rev-vdW-DF2 run on pristine (10-10) face of AlN, ordered monolayer of the carboxylic acid C8H8O2 (R-COOH → RCOO* + H*, R = benzyl, H* on a surface anion), 3.24 molecules per nm², 1 per cell finished: avg. no. of bonds to substrate = 2 per molecule, avg. bond length, adsorbate O to substrate Al = 1.88 Å
DD-r2SCAN run on A-type La2O3, Bi incorporated on the La sublattice, net spin 1 μB at charge -1 and 0 μB at charge -2 (remark: one charge is never the lowest (negative U); the same atoms are lower as another defect; such values missed their lab check) finished: emission FWHM at 0 K for electron capture in charge state -1 = 0.44 eV
RPBE//rev-vdW-DF2 run on SiH2Cl2 adsorbed on Si-terminated MnP-type RhSi(011) (axes b < a < c) precovered with 4.4 CH2CHCH2 per nm², 1.58 nm² cell (remark: the same calculation in rev-vdW-DF2 missed its lab check on clean surfaces) finished: adsorption energy, with more negative values meaning stronger binding = 0.17 eV
DFT (r2SCAN) run on Ga2O3 in C2/m, cleavage on the (111) plane, β-gallia-type structure, axes b < c < a, β = 104°, cut between atomic planes 1.16 Å apart, with O outermost on both sides finished: traction at a rigid opening displacement of 1.4 Å = 12.0 GPa, traction at a rigid opening displacement of 1.9 Å = 5.62 GPa, traction at a rigid opening displacement of 2.6 Å = 1.97 GPa, traction at a rigid opening displacement of 3.6 Å = 0.49 GPa
PBE0-D3(BJ)//ωB97X-D3(BJ) run on the reactant complex of the gas-phase protolysis WBr5 + HCOOH → W(HCOO)Br4 + HBr, doublet (remark: not checked against measurements; strong spin-orbit coupling is left out) finished: H_rel (298 K, separated reactants as zero) = -72.6 kJ/mol
PBEsol ΔSCF on r2SCAN+rVV10 geometries run on bare Ir(111) surface, C atom (bonded to H and 2 C, and to Ir of the surface) of intact adsorbed (1,5-cyclooctadiene)(ethylcyclopentadienyl)iridium, coverage 0.63 per nm² (remark: not checked against measurements; partly dissociated, with a bond stretched by over 18%) finished: core-level C 1s binding-energy shift (relative to C bonded to H, 2 C and Ir in gaseous Ir(EtCp)(cod), 1.44, 1.51 and 2.10 Å from its heavy neighbours, after adding the adsorbate-free surface's work function) = -0.05 eV
DD-PBE0 on HSE06 geometries run on InP, In on the P site, charge 0, spin 1, about C3v symmetry, nucleus: In with 3 P at 2.56 to 2.57 Å and 1 In at 2.65 Å, 2.65 Å from the atom with the most spin (remark: the isotropic part lacks core polarization) finished: Fermi contact hyperfine parameter a of ¹¹⁵In = -106 MHz, anisotropic ¹¹⁵In hyperfine interaction constant b (A∥ = a + 2b) = -1.05 MHz
B2GP-PLYP-D3(BJ)//ωB97X-D3(BJ) run on gas-phase ion-pair formation e⁻ + CoFCl(tmeda) → CoCl(tmeda)⁺ + F⁻ + e⁻, tmeda: tetramethylethylenediamine (remark: not checked against measurements) finished: thermodynamic energy threshold E_thr at 0 K = 7.24 eV
DFT (r2SCAN) run on amorphous indium gallium zinc oxide with an atomic ratio of In:Ga:Zn = 1:3:2, O atom (bonded to 2 In and 1 Zn; 3.81 Å from the defect) at interstitial H (charge -1; as a hydroxyl; nearest metals Ga at 2.5 Å, Zn at 2.5 Å, Zn at 2.6 Å, Ga at 2.7 Å and In at 2.9 Å) (remark: not checked against measurements; a learned potential made the glass; metals trap two of the electrons, and in HSE06 such forms are almost never as stable as charge +1; includes a lasting rearrangement of the glass; without the cell's charged background, about 0.2 eV higher per unit of positive charge; with the core hole its sign may differ) finished: O 1s binding energy shift in the initial-state approximation, relative to the O mean in the pristine film = -0.80 eV, O 1s BE shift (initial state only, same atom, defective minus pristine) = -0.28 eV
hybrid DFT (HSE06) run on 4H-SiC in P63mc, Cl-Ti pair (Cl_C–Ti_Si), 4H polytype, charge +2, spin 1/2, on the quasi-cubic site of C and the quasi-cubic site of Si, about Cs symmetry, nucleus: Ti with 4 C at 1.96 to 2.34 Å, 1 Cl at 2.42 Å and 1 Si at 2.62 Å, part of the defect and with the most spin (remark: transition-metal guests' couplings missed their lab check; much of the isotropic part may be the PAW potential's error; the orbital term is left out, and may be large) finished: ⁴⁷Ti isotropic hyperfine coupling constant = 35.8 MHz
DFT (LDA) run on Pca2₁ ZrO2 with Ba on 6.25% and Ta on 12.5% of the cation sites, stress-free, one quasi-random Zr26Ta4Ba2O64 cell, single domain, axis 1 the long one and 3 along the polarization as counted from fluorite (remark: not checked against measurements) finished: elastic stiffness constant C44 = 83 GPa, elastic stiffness constant C55 = 84 GPa, elastic stiffness constant C66 = 110 GPa
ωB97M-V/SMD//B3LYP-D4 run on the aqueous cleavage of the Sc-O bond of Sc(OH)2(H2O)-OSi(OH)3 (a cluster model of a silicate of Sc) by F⁻, 3 further explicit waters, etchant at 1 mol/L, an alternative to the lowest path found, a path on which the metal first binds the new group (remark: this method missed its lab check; the metal has fewer neighbors than in many solids, so may react far more easily than its film; the metal may hold too few waters; ωB97M-V's barriers on metals are below measured ones; forms with a further bridge, which can be much lower, were left out) finished: Gibbs free energy barrier at 25 °C (largest rise from the reactants or any preceding minimum) = 54.0 kJ/mol